Relaxed structures from a DFT study of Rh(acac)(cod) adsorbed on Rh(211) precovered with 7.3 CO per nm²

They can include metastable forms and reference structures, such as a clean host or a free molecule. Learned potentials proposed many of the starting structures, and made any amorphous part.

A slab (C26H19O15Rh121), relaxed in rev-vdW-DF2 with the first 60 atoms held:
181
Lattice="13.4753 0 0 -2.6951 13.2031 0 0 0 30" pbc="T T F"
Rh 6.738 0 6
Rh -0.27 1.32 6
Rh 6.199 2.641 6
Rh -0.808 3.961 6
Rh 5.66 5.281 6
Rh -1.347 6.601 6
Rh 5.121 7.922 6
Rh -1.887 9.242 6
Rh 4.582 10.562 6
Rh -2.426 11.883 6
Rh 2.156 0.44 6.778
Rh 8.624 1.76 6.778
Rh 1.617 3.081 6.778
Rh 8.085 4.401 6.778
Rh 1.078 5.721 6.778
Rh 7.546 7.042 6.778
Rh 0.539 8.362 6.778
Rh 7.007 9.682 6.778
Rh 0 11.002 6.778
Rh 6.468 12.323 6.778
Rh 11.05 0.88 7.556
Rh 4.043 2.2 7.556
Rh 10.511 3.521 7.556
Rh 3.504 4.841 7.556
Rh 9.972 6.161 7.556
Rh 2.965 7.482 7.556
Rh 9.433 8.802 7.556
Rh 2.426 10.122 7.556
Rh 8.894 11.443 7.556
Rh 1.887 12.763 7.556
Rh 0 0 8.334
Rh 6.468 1.32 8.334
Rh -0.539 2.641 8.334
Rh 5.929 3.961 8.334
Rh -1.078 5.281 8.334
Rh 5.39 6.601 8.334
Rh -1.617 7.922 8.334
Rh 4.851 9.242 8.334
Rh -2.156 10.562 8.334
Rh 4.312 11.883 8.334
Rh 8.894 0.44 9.112
Rh 1.887 1.76 9.112
Rh 8.355 3.081 9.112
Rh 1.347 4.401 9.112
Rh 7.816 5.721 9.112
Rh 0.808 7.042 9.112
Rh 7.277 8.362 9.112
Rh 0.27 9.682 9.112
Rh 6.738 11.002 9.112
Rh -0.269 12.323 9.112
Rh 4.312 0.88 9.89
Rh 10.78 2.2 9.89
Rh 3.773 3.521 9.89
Rh 10.241 4.841 9.89
Rh 3.234 6.161 9.89
Rh 9.702 7.482 9.89
Rh 2.695 8.802 9.89
Rh 9.163 10.122 9.89
Rh 2.156 11.443 9.89
Rh 8.624 12.763 9.89
Rh 13.203 1.318 10.64
Rh 6.187 2.642 10.643
Rh 12.663 3.962 10.645
Rh 5.651 5.284 10.639
Rh 5.113 7.918 10.639
Rh 4.579 10.554 10.648
Rh 12.114 6.595 10.651
Rh 11.571 9.24 10.671
Rh 11.04 11.876 10.652
Rh 4.031 13.197 10.651
Rh 2.128 0.438 11.397
Rh 8.601 1.755 11.406
Rh 1.603 3.072 11.416
Rh 8.057 4.406 11.413
Rh 1.058 5.718 11.414
Rh 7.523 7.034 11.441
Rh 0.516 8.35 11.417
Rh 6.991 9.672 11.412
Rh -0.022 10.991 11.418
Rh 6.445 12.319 11.414
Rh 11.05 0.885 12.186
Rh 4.042 2.198 12.186
Rh 10.518 3.524 12.176
Rh 3.486 4.841 12.187
Rh 9.968 6.149 12.202
Rh 2.958 7.487 12.194
Rh 9.442 8.795 12.234
Rh 2.416 10.114 12.204
Rh 8.906 11.441 12.202
Rh 1.893 12.754 12.196
Rh 13.464 0.001 12.968
Rh 5.904 3.982 12.958
Rh 12.352 5.261 12.968
Rh 5.386 6.606 12.989
Rh 4.867 9.206 12.988
Rh 6.407 1.335 13.059
Rh 12.894 2.63 13.074
Rh 11.826 7.892 13.082
Rh 11.276 10.572 13.135
Rh 4.278 11.842 13.076
Rh 8.331 3.09 13.72
Rh -0.294 12.348 13.734
Rh 8.847 0.442 13.813
Rh 1.85 1.738 13.756
Rh 1.291 4.386 13.819
Rh 7.748 5.711 13.777
Rh 7.263 8.364 13.769
Rh 0.248 9.658 13.808
Rh 6.729 10.967 13.754
Rh 0.779 6.992 13.85
Rh 10.73 2.192 14.485
Rh 3.813 3.53 14.535
Rh 10.16 4.818 14.515
Rh 9.641 7.464 14.463
Rh 4.243 0.848 14.569
Rh 3.322 6.162 14.555
Rh 2.771 8.827 14.57
Rh 9.09 10.131 14.583
Rh 2.152 11.445 14.592
Rh 8.648 12.774 14.562
C 7.42 1.654 14.835
C 5.339 12.035 14.846
C 0.417 2.752 14.871
C -0.594 8.066 14.919
C -1.089 10.871 14.895
C 0.864 5.583 15.344
O 7.138 5.448 15.816
C 10.846 0.882 15.99
O 7.114 1.643 15.988
C 3.547 2.139 15.972
O 0.089 2.602 16.004
C 3.985 4.879 15.99
C 2.926 7.48 16.049
C 9.394 11.597 15.963
O 5.079 11.979 16.007
O -0.946 8.057 16.052
H 5.578 8.496 16.056
C 2.796 10.177 16.053
O -1.271 10.886 16.066
C 2.022 12.818 16.093
H 6.867 10.486 16.288
C 9.255 4.509 16.43
O 9.867 6.916 16.431
O 0.677 5.509 16.5
C 7.825 4.754 16.608
C 10.197 5.614 16.576
Rh 8.153 8.169 16.612
H 9.596 3.607 16.953
C 6.113 8.637 17.008
O 10.617 0.973 17.142
O 3.135 2.094 17.067
O 4.229 4.909 17.137
C 6.868 9.816 17.148
O 9.798 11.671 17.06
O 2.712 7.412 17.198
O 3.049 10.219 17.194
H 11.844 4.402 17.289
H 12.138 6.173 17.307
O 2.129 12.876 17.253
C 11.393 5.389 17.456
H 6.861 3.167 17.609
C 7.187 4.196 17.839
H 5.275 6.838 17.753
H 6.301 4.772 18.12
C 5.609 7.802 18.155
H 7.258 11.568 18.309
H 11.054 5.435 18.508
H 9.982 8.468 18.482
C 7.176 10.484 18.477
H 8.544 6.512 18.64
H 4.706 8.278 18.579
C 8.903 8.63 18.594
H 7.908 4.132 18.667
C 8.064 7.497 18.663
H 9.285 10.688 18.978
C 8.476 9.969 19.134
H 6.309 10.341 19.142
C 6.669 7.559 19.246
H 6.442 6.616 19.764
H 6.629 8.349 20.011
H 8.342 9.877 20.228

A slab (C26H19O15Rh121), relaxed in rev-vdW-DF2 with the first 60 atoms held:
181
Lattice="13.4753 0 0 -2.6951 13.2031 0 0 0 30" pbc="T T F"
Rh 6.738 0 6
Rh -0.27 1.32 6
Rh 6.199 2.641 6
Rh -0.808 3.961 6
Rh 5.66 5.281 6
Rh -1.347 6.601 6
Rh 5.121 7.922 6
Rh -1.887 9.242 6
Rh 4.582 10.562 6
Rh -2.426 11.883 6
Rh 2.156 0.44 6.778
Rh 8.624 1.76 6.778
Rh 1.617 3.081 6.778
Rh 8.085 4.401 6.778
Rh 1.078 5.721 6.778
Rh 7.546 7.042 6.778
Rh 0.539 8.362 6.778
Rh 7.007 9.682 6.778
Rh 0 11.002 6.778
Rh 6.468 12.323 6.778
Rh 11.05 0.88 7.556
Rh 4.043 2.2 7.556
Rh 10.511 3.521 7.556
Rh 3.504 4.841 7.556
Rh 9.972 6.161 7.556
Rh 2.965 7.482 7.556
Rh 9.433 8.802 7.556
Rh 2.426 10.122 7.556
Rh 8.894 11.443 7.556
Rh 1.887 12.763 7.556
Rh 0 0 8.334
Rh 6.468 1.32 8.334
Rh -0.539 2.641 8.334
Rh 5.929 3.961 8.334
Rh -1.078 5.281 8.334
Rh 5.39 6.601 8.334
Rh -1.617 7.922 8.334
Rh 4.851 9.242 8.334
Rh -2.156 10.562 8.334
Rh 4.312 11.883 8.334
Rh 8.894 0.44 9.112
Rh 1.887 1.76 9.112
Rh 8.355 3.081 9.112
Rh 1.347 4.401 9.112
Rh 7.816 5.721 9.112
Rh 0.808 7.042 9.112
Rh 7.277 8.362 9.112
Rh 0.27 9.682 9.112
Rh 6.738 11.002 9.112
Rh -0.269 12.323 9.112
Rh 4.312 0.88 9.89
Rh 10.78 2.2 9.89
Rh 3.773 3.521 9.89
Rh 10.241 4.841 9.89
Rh 3.234 6.161 9.89
Rh 9.702 7.482 9.89
Rh 2.695 8.802 9.89
Rh 9.163 10.122 9.89
Rh 2.156 11.443 9.89
Rh 8.624 12.763 9.89
Rh 6.192 2.637 10.644
Rh 5.653 5.277 10.639
Rh 5.113 7.917 10.637
Rh 4.577 10.561 10.642
Rh 11.037 11.882 10.649
Rh 4.03 13.197 10.643
Rh -0.267 1.317 10.652
Rh 12.658 3.957 10.655
Rh 12.12 6.601 10.651
Rh 11.575 9.244 10.66
Rh 2.132 0.439 11.437
Rh 8.608 1.744 11.427
Rh 1.601 3.075 11.423
Rh 8.062 4.397 11.43
Rh 1.056 5.718 11.421
Rh 7.524 7.027 11.431
Rh 0.523 8.358 11.422
Rh 6.996 9.674 11.413
Rh -0.029 11.003 11.435
Rh 6.448 12.323 11.426
Rh 11.043 0.878 12.2
Rh 4.031 2.199 12.204
Rh 10.519 3.519 12.194
Rh 3.495 4.842 12.191
Rh 9.978 6.141 12.198
Rh 2.961 7.494 12.194
Rh 9.442 8.78 12.214
Rh 2.411 10.121 12.185
Rh 8.897 11.437 12.198
Rh 1.865 12.769 12.196
Rh 6.447 1.327 12.984
Rh 5.928 3.956 12.977
Rh 12.357 5.274 12.974
Rh 5.387 6.598 12.987
Rh 4.88 9.227 12.986
Rh 11.276 10.572 12.99
Rh 4.311 11.858 12.978
Rh 10.748 13.186 12.974
Rh 12.899 2.644 13.084
Rh 11.84 7.927 13.077
Rh 8.335 3.046 13.685
Rh 7.265 8.344 13.749
Rh 6.716 10.975 13.693
Rh 1.841 1.743 13.847
Rh 1.319 4.413 13.814
Rh 7.772 5.707 13.766
Rh 0.776 7.03 13.842
Rh 0.246 9.71 13.814
Rh 8.784 0.393 13.877
Rh -0.334 12.313 13.918
Rh 9.666 7.452 14.441
Rh 10.71 2.139 14.493
Rh 10.189 4.8 14.507
Rh 9.105 10.112 14.517
Rh 4.398 0.922 14.585
Rh 3.877 3.575 14.571
Rh 3.312 6.2 14.564
Rh 2.82 8.865 14.555
Rh 2.273 11.487 14.565
Rh 8.667 12.748 14.585
C 0.404 2.884 14.904
C -0.611 8.136 14.913
C 0.948 5.662 15.35
C 1.738 0.39 15.352
C -0.116 10.919 15.397
C 8.262 0.245 15.629
O 7.248 5.488 15.836
C 3.318 10.322 15.842
C 9.706 11.536 15.798
C 11.208 0.923 16.023
O 0 2.835 16.019
C 4.094 4.989 15.978
O -0.991 8.103 16.037
H 6.643 10.388 15.977
C 4.02 2.259 16.071
C 2.992 7.577 16.053
H 5.547 8.296 16.066
C 2.271 12.879 16.059
H 6.515 2.942 16.391
C 7.896 4.559 16.424
O 9.872 6.941 16.424
O 1.46 0.392 16.488
C 9.337 4.515 16.487
O 0.768 5.596 16.508
Rh 8.133 8.179 16.517
C 10.228 5.655 16.59
O -0.268 10.829 16.555
O 7.997 0.164 16.751
O 10.355 11.562 16.774
C 6.793 9.814 16.91
O 3.9 10.447 16.852
H 9.735 3.626 16.985
C 6.109 8.582 16.966
C 7.121 3.491 17.132
O 4.419 5.069 17.102
O 11.215 1.055 17.192
O 3.843 2.234 17.228
O 2.824 7.558 17.212
O 2.418 12.877 17.217
H 11.919 4.488 17.273
H 12.175 6.263 17.267
C 11.45 5.466 17.44
H 7.766 2.786 17.668
H 6.401 3.952 17.823
H 7.247 11.713 17.785
H 5.397 6.85 17.956
C 7.154 10.668 18.113
C 5.697 7.868 18.227
H 10.027 8.766 18.24
C 8.948 8.88 18.394
H 11.135 5.515 18.5
C 8.174 7.724 18.636
H 4.79 8.355 18.631
H 9.251 10.978 18.604
H 8.687 6.756 18.68
C 8.467 10.246 18.814
H 6.3 10.646 18.812
C 6.811 7.804 19.284
H 6.651 6.923 19.922
H 6.771 8.682 19.948
H 8.329 10.246 19.91

A slab (C26H19O15Rh121), relaxed in rev-vdW-DF2 with the first 60 atoms held:
181
Lattice="13.4753 0 0 -2.6951 13.2031 0 0 0 30" pbc="T T F"
Rh 6.738 0 6
Rh -0.27 1.32 6
Rh 6.199 2.641 6
Rh -0.808 3.961 6
Rh 5.66 5.281 6
Rh -1.347 6.601 6
Rh 5.121 7.922 6
Rh -1.887 9.242 6
Rh 4.582 10.562 6
Rh -2.426 11.883 6
Rh 2.156 0.44 6.778
Rh 8.624 1.76 6.778
Rh 1.617 3.081 6.778
Rh 8.085 4.401 6.778
Rh 1.078 5.721 6.778
Rh 7.546 7.042 6.778
Rh 0.539 8.362 6.778
Rh 7.007 9.682 6.778
Rh 0 11.002 6.778
Rh 6.468 12.323 6.778
Rh 11.05 0.88 7.556
Rh 4.043 2.2 7.556
Rh 10.511 3.521 7.556
Rh 3.504 4.841 7.556
Rh 9.972 6.161 7.556
Rh 2.965 7.482 7.556
Rh 9.433 8.802 7.556
Rh 2.426 10.122 7.556
Rh 8.894 11.443 7.556
Rh 1.887 12.763 7.556
Rh 0 0 8.334
Rh 6.468 1.32 8.334
Rh -0.539 2.641 8.334
Rh 5.929 3.961 8.334
Rh -1.078 5.281 8.334
Rh 5.39 6.601 8.334
Rh -1.617 7.922 8.334
Rh 4.851 9.242 8.334
Rh -2.156 10.562 8.334
Rh 4.312 11.883 8.334
Rh 8.894 0.44 9.112
Rh 1.887 1.76 9.112
Rh 8.355 3.081 9.112
Rh 1.347 4.401 9.112
Rh 7.816 5.721 9.112
Rh 0.808 7.042 9.112
Rh 7.277 8.362 9.112
Rh 0.27 9.682 9.112
Rh 6.738 11.002 9.112
Rh -0.269 12.323 9.112
Rh 4.312 0.88 9.89
Rh 10.78 2.2 9.89
Rh 3.773 3.521 9.89
Rh 10.241 4.841 9.89
Rh 3.234 6.161 9.89
Rh 9.702 7.482 9.89
Rh 2.695 8.802 9.89
Rh 9.163 10.122 9.89
Rh 2.156 11.443 9.89
Rh 8.624 12.763 9.89
Rh 6.188 2.639 10.63
Rh 5.651 5.278 10.634
Rh 5.112 7.918 10.639
Rh 4.575 10.556 10.644
Rh 4.037 13.196 10.641
Rh 13.189 1.318 10.662
Rh 12.645 3.957 10.658
Rh 12.108 6.596 10.654
Rh 11.56 9.243 10.666
Rh 11.035 11.878 10.658
Rh 2.133 0.442 11.403
Rh 8.599 1.755 11.404
Rh 1.573 3.07 11.406
Rh 8.07 4.404 11.419
Rh 1.065 5.722 11.4
Rh 7.526 7.027 11.443
Rh 0.5 8.356 11.399
Rh 6.994 9.669 11.411
Rh -0.026 10.997 11.409
Rh 6.449 12.313 11.415
Rh 11.056 0.862 12.189
Rh 4.054 2.194 12.177
Rh 10.512 3.527 12.193
Rh 3.506 4.849 12.179
Rh 9.971 6.135 12.215
Rh 2.973 7.486 12.184
Rh 9.425 8.786 12.232
Rh 2.432 10.128 12.194
Rh 8.911 11.436 12.212
Rh 1.873 12.759 12.196
Rh 5.906 3.949 12.949
Rh 6.453 1.338 12.966
Rh 5.394 6.602 12.982
Rh 4.849 9.211 12.976
Rh 13.448 0.013 13.078
Rh 12.931 2.66 13.143
Rh 12.383 5.287 13.085
Rh -1.609 7.93 13.083
Rh 11.284 10.554 13.117
Rh 4.264 11.856 13.069
Rh 1.903 1.793 13.742
Rh 8.305 3.044 13.681
Rh 1.379 4.395 13.726
Rh 0.836 7.082 13.732
Rh 0.283 9.687 13.739
Rh 8.818 0.438 13.756
Rh 7.739 5.698 13.767
Rh 7.215 8.353 13.761
Rh 6.7 10.955 13.758
Rh -0.287 12.334 13.798
Rh 4.361 0.885 14.54
Rh 10.688 2.148 14.489
Rh 3.795 3.55 14.539
Rh 10.134 4.771 14.538
Rh 9.675 7.45 14.495
Rh 3.3 6.159 14.553
Rh 2.705 8.832 14.566
Rh 9.055 10.095 14.563
Rh 2.172 11.459 14.602
Rh 8.578 12.704 14.578
C 0.036 5.524 14.812
C 5.295 12.108 14.829
C 1.045 0.306 14.872
C -1.025 10.772 14.91
C 12.519 2.67 15.129
C 11.533 7.913 15.059
O 7.036 5.262 15.726
C 10.502 0.729 15.939
C 3.563 2.128 15.944
C 2.473 7.373 15.944
H 5.338 8.653 15.852
O 0.762 0.302 16.022
C 3.884 4.909 16.02
O -0.147 5.482 15.985
C 9.273 11.496 16.006
O 5.055 12.079 15.996
O -1.389 8.004 16.089
C 2.644 10.153 16.085
O -1.263 10.685 16.066
C 2.24 12.913 16.051
O -0.451 2.803 16.178
H 6.169 2.8 16.245
C 7.675 4.313 16.289
H 6.827 10.479 16.266
C 9.119 4.313 16.416
O 9.485 6.752 16.473
Rh 7.823 8.017 16.568
C 9.905 5.503 16.68
C 5.825 8.693 16.84
H 9.52 3.419 16.902
O 3.149 2.04 17.036
C 6.895 3.224 16.959
O 2.02 7.26 17.02
O 10.131 0.793 17.055
C 6.686 9.774 17.088
O 9.603 11.529 17.128
O 4.114 4.915 17.171
O 2.774 10.159 17.248
O 2.482 13.01 17.19
H 7.538 2.427 17.352
H 4.728 6.989 17.45
H 11.538 4.421 17.615
H 11.725 6.202 17.606
C 11.011 5.379 17.694
H 6.298 3.658 17.779
C 5.146 7.886 17.914
H 4.287 8.455 18.313
H 7.117 11.422 18.387
H 7.888 6.243 18.516
C 6.953 10.338 18.473
C 7.514 7.274 18.56
H 9.529 8.036 18.58
C 8.47 8.314 18.61
H 10.541 5.431 18.694
C 6.092 7.449 19.049
H 9.06 10.314 19.003
H 6.043 10.21 19.081
C 8.175 9.686 19.152
H 5.728 6.497 19.463
H 6.079 8.176 19.875
H 8.019 9.615 20.245

A slab (C26H19O15Rh121), relaxed in rev-vdW-DF2 with the first 60 atoms held:
181
Lattice="13.4753 0 0 -2.6951 13.2031 0 0 0 30" pbc="T T F"
Rh 6.738 0 6
Rh -0.27 1.32 6
Rh 6.199 2.641 6
Rh -0.808 3.961 6
Rh 5.66 5.281 6
Rh -1.347 6.601 6
Rh 5.121 7.922 6
Rh -1.887 9.242 6
Rh 4.582 10.562 6
Rh -2.426 11.883 6
Rh 2.156 0.44 6.778
Rh 8.624 1.76 6.778
Rh 1.617 3.081 6.778
Rh 8.085 4.401 6.778
Rh 1.078 5.721 6.778
Rh 7.546 7.042 6.778
Rh 0.539 8.362 6.778
Rh 7.007 9.682 6.778
Rh 0 11.002 6.778
Rh 6.468 12.323 6.778
Rh 11.05 0.88 7.556
Rh 4.043 2.2 7.556
Rh 10.511 3.521 7.556
Rh 3.504 4.841 7.556
Rh 9.972 6.161 7.556
Rh 2.965 7.482 7.556
Rh 9.433 8.802 7.556
Rh 2.426 10.122 7.556
Rh 8.894 11.443 7.556
Rh 1.887 12.763 7.556
Rh 0 0 8.334
Rh 6.468 1.32 8.334
Rh -0.539 2.641 8.334
Rh 5.929 3.961 8.334
Rh -1.078 5.281 8.334
Rh 5.39 6.601 8.334
Rh -1.617 7.922 8.334
Rh 4.851 9.242 8.334
Rh -2.156 10.562 8.334
Rh 4.312 11.883 8.334
Rh 8.894 0.44 9.112
Rh 1.887 1.76 9.112
Rh 8.355 3.081 9.112
Rh 1.347 4.401 9.112
Rh 7.816 5.721 9.112
Rh 0.808 7.042 9.112
Rh 7.277 8.362 9.112
Rh 0.27 9.682 9.112
Rh 6.738 11.002 9.112
Rh -0.269 12.323 9.112
Rh 4.312 0.88 9.89
Rh 10.78 2.2 9.89
Rh 3.773 3.521 9.89
Rh 10.241 4.841 9.89
Rh 3.234 6.161 9.89
Rh 9.702 7.482 9.89
Rh 2.695 8.802 9.89
Rh 9.163 10.122 9.89
Rh 2.156 11.443 9.89
Rh 8.624 12.763 9.89
Rh 6.187 2.635 10.649
Rh 5.652 5.275 10.635
Rh 5.12 7.918 10.632
Rh 4.573 10.559 10.636
Rh 11.034 11.882 10.645
Rh 4.027 13.201 10.649
Rh 13.192 1.316 10.657
Rh 12.655 3.957 10.662
Rh 12.116 6.597 10.657
Rh 11.571 9.246 10.656
Rh 2.139 0.435 11.421
Rh 8.606 1.755 11.423
Rh 1.577 3.071 11.417
Rh 8.062 4.398 11.42
Rh 1.069 5.721 11.408
Rh 7.53 7.023 11.43
Rh 0.518 8.361 11.413
Rh 6.995 9.672 11.4
Rh -0.034 11.006 11.429
Rh 6.442 12.316 11.403
Rh 11.049 0.878 12.194
Rh 4.045 2.193 12.201
Rh 10.518 3.532 12.213
Rh 3.511 4.851 12.186
Rh 9.986 6.14 12.218
Rh 2.964 7.492 12.184
Rh 9.435 8.78 12.212
Rh 2.409 10.122 12.183
Rh 8.896 11.435 12.19
Rh 1.872 12.761 12.202
Rh 5.902 3.977 12.957
Rh 5.388 6.607 12.975
Rh 4.876 9.224 12.981
Rh 11.266 10.579 12.983
Rh 4.311 11.841 12.979
Rh 10.76 13.198 12.981
Rh 6.432 1.306 13.09
Rh 12.387 5.264 13.088
Rh 11.82 7.938 13.059
Rh -0.517 2.622 13.165
Rh 8.325 3.076 13.74
Rh 1.398 4.373 13.722
Rh 7.249 8.349 13.729
Rh 6.704 10.983 13.688
Rh 8.846 0.373 13.767
Rh 1.892 1.735 13.766
Rh 7.756 5.699 13.769
Rh 0.791 7.075 13.801
Rh 0.223 9.727 13.823
Rh -0.346 12.313 13.925
Rh 10.729 2.156 14.521
Rh 3.28 6.17 14.548
Rh 9.637 7.465 14.452
Rh 2.776 8.845 14.522
Rh 9.103 10.113 14.514
Rh 4.346 0.896 14.596
Rh 3.829 3.541 14.588
Rh 10.139 4.825 14.568
Rh 2.272 11.463 14.573
Rh 8.607 12.7 14.561
C 7.53 1.529 14.849
C 0.046 5.444 14.831
C -0.668 8.197 14.88
C 12.594 2.538 15.146
C 1.816 0.469 15.335
C -0.191 10.932 15.401
O 7.068 5.463 15.782
H 5.415 8.222 15.811
H 6.386 10.39 15.841
C 9.655 11.544 15.821
C 2.545 7.449 15.947
C 3.13 10.219 15.932
C 10.581 0.686 15.953
O 7.311 1.494 16.023
O -0.102 5.323 16.003
O -1.026 8.091 16.006
C 4.359 2.297 16.072
C 3.667 4.925 16.06
C 2.257 12.813 16.068
O -0.364 2.608 16.196
O 1.54 0.521 16.474
C 9.193 4.596 16.479
O 9.737 7.015 16.455
Rh 7.983 8.266 16.454
C 7.746 4.79 16.598
O -0.361 10.843 16.556
C 10.077 5.736 16.683
C 5.905 8.523 16.75
C 6.505 9.798 16.772
O 10.272 11.61 16.816
H 9.54 3.713 17.03
O 2.135 7.416 17.046
O 3.568 10.274 17.018
O 10.248 0.772 17.08
O 4.524 2.318 17.229
O 3.723 4.967 17.232
O 2.397 12.826 17.226
H 11.944 6.357 17.566
H 5.294 6.707 17.649
H 7.107 3.115 17.72
H 11.642 4.591 17.652
C 11.181 5.585 17.692
H 6.65 11.703 17.74
C 7.082 4.215 17.806
H 6.038 4.536 17.885
C 5.461 7.746 17.961
C 6.7 10.641 18.019
H 4.476 8.124 18.291
H 9.711 8.956 18.319
C 8.618 9.015 18.389
H 8.771 11.137 18.462
C 7.9 7.816 18.58
H 7.647 4.475 18.715
H 10.719 5.71 18.69
H 8.481 6.891 18.672
C 8.042 10.366 18.729
H 5.844 10.464 18.689
C 6.484 7.779 19.111
H 6.348 6.886 19.738
H 6.31 8.647 19.764
H 7.915 10.431 19.826

A slab (C26H19O15Rh121, net moment 0.6 μB), relaxed in rev-vdW-DF2 with the first 60 atoms held:
181
Lattice="13.4753 0 0 -2.6951 13.2031 0 0 0 30" pbc="T T F"
Rh 6.738 0 6
Rh -0.27 1.32 6
Rh 6.199 2.641 6
Rh -0.808 3.961 6
Rh 5.66 5.281 6
Rh -1.347 6.601 6
Rh 5.121 7.922 6
Rh -1.887 9.242 6
Rh 4.582 10.562 6
Rh -2.426 11.883 6
Rh 2.156 0.44 6.778
Rh 8.624 1.76 6.778
Rh 1.617 3.081 6.778
Rh 8.085 4.401 6.778
Rh 1.078 5.721 6.778
Rh 7.546 7.042 6.778
Rh 0.539 8.362 6.778
Rh 7.007 9.682 6.778
Rh 0 11.002 6.778
Rh 6.468 12.323 6.778
Rh 11.05 0.88 7.556
Rh 4.043 2.2 7.556
Rh 10.511 3.521 7.556
Rh 3.504 4.841 7.556
Rh 9.972 6.161 7.556
Rh 2.965 7.482 7.556
Rh 9.433 8.802 7.556
Rh 2.426 10.122 7.556
Rh 8.894 11.443 7.556
Rh 1.887 12.763 7.556
Rh 0 0 8.334
Rh 6.468 1.32 8.334
Rh -0.539 2.641 8.334
Rh 5.929 3.961 8.334
Rh -1.078 5.281 8.334
Rh 5.39 6.601 8.334
Rh -1.617 7.922 8.334
Rh 4.851 9.242 8.334
Rh -2.156 10.562 8.334
Rh 4.312 11.883 8.334
Rh 8.894 0.44 9.112
Rh 1.887 1.76 9.112
Rh 8.355 3.081 9.112
Rh 1.347 4.401 9.112
Rh 7.816 5.721 9.112
Rh 0.808 7.042 9.112
Rh 7.277 8.362 9.112
Rh 0.27 9.682 9.112
Rh 6.738 11.002 9.112
Rh -0.269 12.323 9.112
Rh 4.312 0.88 9.89
Rh 10.78 2.2 9.89
Rh 3.773 3.521 9.89
Rh 10.241 4.841 9.89
Rh 3.234 6.161 9.89
Rh 9.702 7.482 9.89
Rh 2.695 8.802 9.89
Rh 9.163 10.122 9.89
Rh 2.156 11.443 9.89
Rh 8.624 12.763 9.89
Rh 6.184 2.637 10.647
Rh 12.654 3.957 10.637
Rh 5.636 5.278 10.637
Rh 5.105 7.92 10.639
Rh 4.567 10.562 10.635
Rh 4.025 13.202 10.648
Rh 13.193 1.315 10.651
Rh 12.108 6.597 10.652
Rh 11.57 9.239 10.653
Rh 11.031 11.882 10.657
Rh 2.137 0.434 11.42
Rh 8.602 1.756 11.421
Rh 1.59 3.072 11.411
Rh 8.061 4.395 11.404
Rh 1.054 5.719 11.406
Rh 7.523 7.033 11.407
Rh 0.521 8.359 11.419
Rh 6.985 9.683 11.416
Rh -0.029 10.993 11.405
Rh 6.444 12.321 11.41
Rh 11.052 0.883 12.201
Rh 4.045 2.194 12.205
Rh 10.516 3.52 12.185
Rh 3.499 4.839 12.177
Rh 9.976 6.164 12.207
Rh 2.968 7.486 12.205
Rh 9.431 8.797 12.197
Rh 2.427 10.125 12.184
Rh 8.898 11.449 12.203
Rh 1.886 12.771 12.207
Rh -0.543 2.661 12.989
Rh 5.921 3.981 12.974
Rh -1.074 5.259 12.984
Rh 5.387 6.61 12.99
Rh 4.859 9.238 12.997
Rh 11.304 10.559 12.976
Rh 4.304 11.864 12.974
Rh 6.432 1.328 13.103
Rh 11.815 7.912 13.077
Rh 10.733 13.191 13.089
Rh 1.336 4.406 13.701
Rh 7.767 5.711 13.699
Rh 7.229 8.334 13.687
Rh 6.671 10.997 13.721
Rh 8.849 0.423 13.759
Rh 1.836 1.777 13.771
Rh 8.338 3.118 13.754
Rh 0.796 7.002 13.76
Rh 0.26 9.703 13.764
Rh -0.297 12.285 13.761
Rh 3.773 3.537 14.531
Rh 10.242 4.842 14.54
Rh 9.093 10.078 14.533
Rh 4.273 0.862 14.581
Rh 10.831 2.22 14.557
Rh 3.269 6.156 14.561
Rh 9.607 7.477 14.601
Rh 2.754 8.819 14.554
Rh 2.201 11.447 14.565
Rh 8.52 12.77 14.563
C -0.581 8.108 14.822
C 1 0.206 14.852
C 7.507 1.565 14.86
C 4.463 5.003 15.739
C 11.339 3.709 15.813
C 3.393 10.303 15.764
C 7.996 11.239 15.799
O 0.751 0.141 16.014
O 7.273 1.546 16.025
C 3.757 2.189 16.026
C 3.085 7.503 16.047
O -0.882 8.033 15.972
C 11.139 0.892 16.078
C 9.737 6.077 16.058
C 9.695 8.927 16.056
C 2.169 12.823 16.055
O 5.204 5.129 16.637
O 4.117 10.445 16.672
H -0.123 10.829 16.727
O 11.973 3.859 16.786
O 7.441 11.103 16.827
H 1.571 4.276 17.103
H 0.457 6.352 17.105
O 11.19 0.912 17.245
O 3.497 2.181 17.169
O 9.558 5.986 17.212
O 3.121 7.519 17.222
O 9.951 9.016 17.192
O 2.376 12.854 17.205
C -0.356 10.98 17.797
H -1.417 10.719 17.924
H -0.194 12.034 18.047
C 1.254 4.539 18.125
C 0.424 5.81 18.058
H 3.35 5.04 18.413
H 0.622 3.704 18.462
H -1.385 6.845 18.51
O 0.194 8.811 18.497
C 0.496 10.055 18.62
C -0.662 6.118 18.894
C 2.504 4.691 19.019
H 2.808 3.709 19.424
C 1.529 10.563 19.42
H 1.713 11.633 19.366
Rh 1.038 7.276 19.494
H 11.724 4.436 19.676
C 12.342 5.273 20.052
C 2.312 5.684 20.141
C 2.358 9.814 20.265
H 0.397 3.787 20.533
H 3.221 6.184 20.491
O 2.266 8.549 20.49
H 4.437 10.186 20.525
H 11.674 5.892 20.672
C 0.031 4.75 20.917
H 3.411 11.584 20.939
C 1.186 5.739 20.981
C 3.487 10.493 20.99
H -0.331 4.556 21.938
H 1.297 6.295 21.919
H 3.514 10.164 22.038
